Simulation summary

Task: estimate the EAM (force field) result for the (110) face of tetragonal Au5 Cu3 (P4/mmm, #123) (10.0 Å thick layer).
Answer: E_surf 1.24 J m-2

Q: What does optB86b-vdW give for orthorhombic Au1 La2 Ni2 (Cmmm, #65)?
A: The near-Fermi-level density of states (DOS, window half-width ≈ 0.4 eV) is 0.789 states/eV per atom.